DFT results

Task: estimate the PBEsol result for Tl<sub>2</sub>MgCa (No. 225).
Answer: ΔH<sub>f</sub> -0.34 eV/atom

Q: What does HSE06 give for GaInCuAuTe<sub>4</sub> (No. 82)?
A: The ΔH<sub>f</sub> is -0.38 eV/atom.

Task: estimate the SevenNet-0 (machine-learned potential) result for In<sub>3</sub>AlZn<sub>2</sub>O<sub>8</sub> (No. 166).
Answer: ΔH<sub>f</sub> -1.77 eV/atom

Task: estimate the r2SCAN+SOC result for InNbMg<sub>2</sub> (No. 123).
Answer: ΔH<sub>f</sub> -0.03 eV/atom

Task: estimate the LDA result for PbHf<sub>4</sub>GeAs<sub>6</sub> (No. 121).
Answer: ΔH<sub>f</sub> -0.63 eV/atom

Q: What does SCAN give for Al<sub>3</sub>Pd<sub>6</sub>Nb<sub>2</sub>Ta (No. 65) (remark: doubtful: it includes the strain energy of another functional's geometry)?
A: The ΔH<sub>f</sub> is -0.71 eV/atom.

Task: estimate the r²SCAN result for GaAlFe<sub>4</sub>Zr<sub>4</sub> (No. 12).
Answer: ΔH<sub>f</sub> -0.14 eV/atom

Q: What does PBEsol give for NiMn<sub>2</sub>Cr (No. 123) (remark: doubtful)?
A: The ΔH<sub>f</sub> is 0.05 eV/atom.